Simulation summary

| formula | symmetry | system | theory | remark | result | experimental value |
|---|---|---|---|---|---|---|
| hexagonal close-packed elemental barium | - | - | HSE06 | - | calculated electronic band gap 0.00 eV | Ba (phase not stated): band gap 0 eV (metallic, no gap) |
| TaWRu4Pt2 | No. 12 | - | r2SCAN+SOC | - | electronic density of states near the Fermi level (within about 0.2 eV) 0.667 states/eV per atom | - |
| RhPdZnIn | No. 35 | - | HSE06 | - | electronic density of states near the Fermi level (within about 0.4 eV) 0.250 states/eV per atom | - |
| BeZnS2 | No. 31 | - | r2SCAN | without LO-TO splitting | highest optical phonon frequency at Γ 584 1/cm | - |
| ordered InSi0.5Ge0.5S3 | No. 8 | - | rVV10 | doubtful | directionally averaged hole effective mass (harmonic mean) 0.652 mₑ | - |
| Ga6N5P | No. 157 | - | HSE06 | - | electron effective mass 0.19 mₑ | - |
| 3R-ScCuO2 | - | - | PBEsol | without LO-TO splitting | highest optical phonon frequency at Γ 693 1/cm | - |
| La3Bi6Sb2As | C2/m | - | r2SCAN | - | average volume per atom 29.9 Å³ per atom | - |
| KSrRhF6 | No. 149 | biaxially strained by +1.5% in the (11-20) plane | r2SCAN | - | lowest q = 0 optical phonon frequency ν_opt (minus sign if imaginary) -52.66 1/cm; one-third of the trace of the high-frequency dielectric tensor 2.270; polarization-averaged long-wavelength refractive index 1.507 | - |
| ZrWGe | P-62m | on the lattice of TiWGe | rev-vdW-DF2 | - | electronic density of states near the Fermi level (within about 0.2 eV) 0.862 states/eV per atom | - |
| K2CuIrH6 | No. 164 | biaxially strained by +0.5% in the (0001) plane | PBEsol+SOC | - | energy relative to the unstrained structure 0.112 meV per atom; average in-plane normal stress (+ tensile, − compressive) 0.262 GPa | - |
| GaAl2B2N5 | No. 44 | - | PET-OMat-S (machine-learned potential) | - | average volume per atom 8.8 Å³ per atom | - |
| MgAuZn2 | P4/mmm | - | PBEsol | - | ρ0λ averaged over transport directions 8.066 10⁻¹⁶ Ω m²; ρλ figure of merit for basal-plane transport 7.928 10⁻¹⁶ Ω m²; ρλ along the c-axis 8.355 10⁻¹⁶ Ω m²; polycrystalline Poisson's ratio ν (Hill average) 0.368; aggregate compressional wave velocity VP 3.718 km/s; S-wave velocity of the polycrystalline material 1.698 km/s | - |
| Cd4SrO5 | I4/m | - | WC | - | formation enthalpy -1.64 eV/atom | - |
| HfZrSnC | P-3m1 | - | PBEsol | - | K0 144 GPa | - |
| HgBe3S3Te | R3m | - | SevenNet-l3i5 (machine-learned potential) | - | Voigt–Reuss–Hill shear modulus 8.35 GPa; VRH Young's modulus 21.90 GPa; C11 88.04 GPa; C12 38.01 GPa; C13 1.81 GPa; C33 9.53 GPa | - |